First-principles data

cluster-model (Si10, H-capped, (100)-like) edge SiF2-Si bond under oxidation by H2O2 with F⁻ in aqueous solution, cluster + 3 explicit waters, 1 mol dm⁻³ etchant as a preassociated complex, competing non-lowest path, multistep oxidation
functional: LC-ωPBE-D3(BJ)/SMD//B3LYP-D4
remark: this method missed its lab check; the vibrations don't confirm a saddle
Gibbs energy barrier at 25 °C (largest rise from the reactants or any minimum reached first): 93.8 kJ/mol

Ir in Fm-3m, solute Al on the (111) surface, unreconstructed, with the B step (close-packed, with a triangular microfacet), on the vicinal (332) surface with terraces 12.5 Å wide, one Al per 8.1 Å of step
functional: RPBE on rescaled PBEsol geometries
remark: the same calculation in r2SCAN+rVV10 missed its lab check
binding energy to the step (from its best terrace site to its best step site, positive if it gathers at steps): 0.37 eV
change in the step energy per length (on moving the Al from the terrace to the step): -45 meV/Å
log10 of the ratio of its best step site's occupancy to its best terrace site's (dilute Boltzmann estimate at 25 °C): 6.3
log10 of the ratio of its best step site's occupancy to its best terrace site's (dilute Boltzmann estimate at 200 °C): 4.0
log10 of the ratio of its best step site's occupancy to its best terrace site's (dilute Boltzmann estimate at 400 °C): 2.8

m-zirconium oxide, Y incorporated on the Zr sublattice paired with Ti incorporated on the Zr sublattice, spin-1/2 center with charge 0 and roughly C1 symmetry
functional: DD-PBE0 on HSE06 geometries
remark: a lower, rearranged state exists
net spin on all the O atoms: 1.04 electrons
net spin on all the Ti atoms: -0.02 electrons
net spin on all the Y atoms: 0.00 electrons
net spin on all the Zr atoms: -0.03 electrons

H-terminated Si(110) (apart from the reaction site), band of the symmetric Sn-Cl stretch of Cl bonded to Sn (mixed with the motion of the slab's own bonds; 2 modes per cell) at the reacting site after the step SnCl4(g) → SnCl3* + Cl* (at two bonded surface atoms (bare Si and bare Si)), cell area 1.3 nm²
functional: r2SCAN+rVV10
remark: the product may have lower forms; less sure, as it couples to atoms that were held
share of the named motion in the band: 43 %

excess Ti atom in non-crystalline Ta40W35Si25, geometry-optimized from the largest cavities, site average
functional: PBEsol on r2SCAN geometries
remark: the same calculation in r2SCAN missed its lab check; a learned potential made the glass; other atoms move most in some hops; the glass settled further at some sites; single hops understate the barrier to diffusion
barrier of the easiest single hop: 1.13 eV
solution energy at the easiest hop's saddle (against bulk Ti): 1.70 eV

clean Cu(110) surface, Al atom (in C2H6Al; bonded to 2 C, and to 5 Cu of the surface) of the adsorbed product of the step AlMe3 → AlMe2* + Me*, surface coverage 0.93 nm⁻²
functional: r2SCAN ΔSCF on r2SCAN+rVV10 geometries
remark: not checked against measurements; the product may have lower forms
core-level Al 2p3/2 binding-energy shift (relative to Al bonded to 3 C in gaseous AlMe3, after adding the adsorbate-free surface's work function): -2.26 eV
initial-state part of the Al 2p3/2 shift (relative to Al bonded to 3 C in gaseous AlMe3, after adding the adsorbate-free surface's work function): 1.10 eV
final-state (screening) part of the Al 2p3/2 shift (relative to Al bonded to 3 C in gaseous AlMe3, after adding the adsorbate-free surface's work function): -3.36 eV

the reaction AlH(CH3)2I* + Cu* → Al(CH3)2I* + CuH* on Al/Cu-terminated η2-CuAl(001) (axes b < c < a)
functional: harmonic transition-state theory on optB88-vdW//rev-vdW-DF2
remark: the same calculation in rev-vdW-DF2 missed its lab check on barriers; the saddle is only one stage's, and another may be higher; the barrier may be too low, as DFT didn't follow the whole path; DFT didn't follow the whole path
log10 of the forward rate constant in s⁻¹ (200 °C, per site at unit coverages): 8.4
log10 of the forward rate constant in s⁻¹ (300 °C, per site at unit coverages): 9.1
log10 of the forward rate constant in s⁻¹ (400 °C, per site at unit coverages): 9.5
log10 of the backward rate constant in s⁻¹ (300 °C, per site at unit coverages): 6.2

SiGe (F-43m) with Be on 6.25% of the Ge sites (1.5×10²¹ cm⁻³), ordered alloy, periodic array of neutral dopants, at the undoped r2SCAN lattice, no spin-orbit coupling
functional: TASK on r2SCAN geometries
remark: not checked against measurements
band velocity relative to the undoped band's (corrected for the array's band folding, at the Fermi surface): 0.99
spectral weight kept by the unfolded band (at the Fermi surface): 81 %
share of the band on Be (at the Fermi surface): 3.7 %
share of the band on the replaced atom before doping (at the Fermi surface): 3.8 %

aqueous [Ce(C2F3O2)(H2O)8]²⁺, tricapped trigonal prismatic, doublet, ligand bound by 1 carboxyl O; ligand, in any protonation state: trifluoroacetate
functional: B3LYP-D4/C-PCM with no outer waters
bond length from Ce to the ligand's carboxyl O: 2.607 Å
shortest bond length from Ce to water: 2.589 Å
longest bond length from Ce to water: 2.620 Å

F/AlN(0001) at θ = 0.75 F per surface Al, F atom (bonded to Al of the surface) of reacted CF2 (split into C (on Al and N) and 2 × F (on Al)), surface coverage 1.00 nm⁻²
functional: r2SCAN ΔSCF on r2SCAN+rVV10 geometries
remark: not checked against measurements; the slab has an unscreened polarization field; other products may be lower
core-level F 1s binding-energy shift (relative to F bonded to C in gaseous CF2): -4.87 eV
initial-state part of the F 1s shift (relative to F bonded to C in gaseous CF2): -3.05 eV
final-state (screening) part of the F 1s shift (relative to F bonded to C in gaseous CF2): -1.82 eV

amorphous Ta3N5, one N2 molecule, at one cell's lowest site, centred 2.24 Å from the nearest atom of the undisturbed glass, closest contact N to Ta 2.20 Å
functional: PBE0-D3(BJ) on r2SCAN+rVV10 geometries
remark: not checked against measurements; a learned potential made the glass; bonds of the glass change; for the intact gas, which may also react with the glass
solution energy (from the free gas, negative if bound): 1.49 eV

O dangling bond (backed by one Si) with added F near the interface of SiO2 on Si(001), 4.0 angstroms inside the SiO2 (amorphous) from interface 1
functional: hybrid DFT (HSE06)
remark: one site in one model; the passivant doesn't stay bonded at the defect; the defect moves or rebonds away from this site
net spin moment (charge state -1): 1 μB
length of the F atom's shortest bond, to Si (charge state -1): 1.657 Å
intrinsic atomic orbital (IAO) charge of the F atom (charge state -1): -0.59 e
largest Hirshfeld spin of one atom, on O (charge state -1): 0.82 μB

an O vacancy near the interface of HfO2 on Si(001), 2.7 Å into the amorphous HfO2 from interface 1, the upper (001) face of Si against HfO2, total charge 0, reaction: the O vacancy + H2 → 2 H on its cations
functional: RPBE
remark: one path at one site in one model; the start was held apart, and is no minimum; the H2 is bound to the site; not checked against measurements
energy of the initial state relative to the neutral site alone and H2 in the gas: 0.94 eV

hexagonal AlN (P63mc) with In substituting for 2.78% of the Al atoms (1.3×10²¹ cm⁻³), neutral dopants in a periodic supercell, undoped r2SCAN lattice parameters, without SOC
functional: HSE06 on r2SCAN geometries
remark: this method missed its lab check
theoretical change in the band gap on doping (between the host-like band edges): -0.203 eV

Cl diffusion along the coincidence interface of Ru(0001) with Si-terminated 3C-SiC(111), matched at 4:3 surface cells, rotated by 30°, SiC strained by 1.4% and 1.4%
functional: DFT (r2SCAN)
remark: this method missed its lab check; an idealized interface
migration barrier of the pair of substitutional Cl and a vacancy on Ru sites (along [2-1-10]): 2.80 eV
migration barrier of the pair of substitutional Cl and a vacancy on Ru sites (along [01-10]): 2.80 eV
migration barrier of the Cl interstitial or interstitialcy (along [2-1-10]): 1.39 eV
migration barrier of the Cl interstitial or interstitialcy (along [01-10]): 1.39 eV

amorphous In-Ga-Zn oxide (In:Ga:Zn = 1:4:1), Ga atom (neighbours O at 1.83, 1.84, 1.85 and 1.89 Å; nearest metal Zn at 3.24 Å), defect-free, quenched sample 3
functional: LAK ΔSCF on r2SCAN geometries
remark: not checked against measurements; a learned potential made the glass
core-level Ga 2p binding-energy shift (relative to its element's mean in the defect-free film): -0.03 eV